| Crystal | Theory | Remark | Result |
|---|---|---|---|
| adsorbed CH3C(CH)CHC(CH3)CH2O on Ru(10-11) | rev-vdW-DF2 | this method missed its lab check | formation energy relative to CH4(g), H2O(g) and H2(g) 4.31 eV |
| adsorbed Al(CH3)I on Mo(110) | rev-vdW-DF2 | this method missed its lab check; an adsorbate has partly split; a pose with a barely broken bond is lower; some starts fell apart, so it may be short-lived | E_f (vs. Al(s), CH4(g), HI(g), H2(g)) -2.98 eV |